SevenNet-0 (machine-learned potential) run on orthorhombic Cs2PtF2Br2 (Pmm2) finished: shear modulus (Hill average) = 4.52 GPa, Young's modulus (Hill average) = 11.72 GPa, Poisson's ratio (Hill average) = 0.297, longitudinal speed of sound in a polycrystal = 1.874 km/s, transverse speed of sound in a polycrystal = 1.007 km/s, elastic Debye temperature = 102.3 K
vdW-DF2 run on Xe (Pm-3n) finished: volume = 65.9 Å³ per atom
vdW-DF3-opt2 run on tetragonal strontium iridium arsenide (SrIr2As2) (I4/mmm) finished: density of states within about 0.2 eV of the Fermi level = 0.432 states/eV per atom
vdW-DF2 run on tetragonal Sn5S2Se3 (I4/mmm) (remark: doubtful: so small a gap may close between the k-points) finished: calculated band gap = 0.05 eV
PET-OMAD-S (machine-learned potential) run on Mg2AuRh (P4/mmm) finished: lowest optical phonon at the zone centre (negative if imaginary) = 95.56 cm⁻¹
HISS+SOC run on orthorhombic intermetallic Ba2CaZn (Cmm2) finished: calculated band gap = 0.00 eV
HSE12 run on cubic intermetallic NbRu2 (Fd-3m) finished: bulk modulus = 299 GPa
DFT (LDA) run on tetragonal indium gallium phosphide (In2GaP3) (I-4m2), (001) biaxial strain, ε = -0.75% finished: volume = 22.8 Å³ per atom
DFT (LDA) run on tetragonal zirconium niobium selenide (ZrNbSe4) (I-4m2), uniaxially strained by -1% along [001] finished: volume = 22.0 Å³ per atom
DFT-PBEsol run on K2NiF4-type Ca2SiO4 (I4/mmm), uniaxially strained by +2.4% along [110] finished: energy relative to the unstrained cell = 5.147 meV/atom, uniaxial stress, positive in tension = 6.385 GPa
PET-OMat-S (machine-learned potential) run on monoclinic intermetallic CoPd3Ni8 (C2/m) finished: bulk modulus = 183 GPa
DFT-HSE06 run on monoclinic K2GeSeTe (P2_1/m) finished: calculated smallest direct gap = 1.764 eV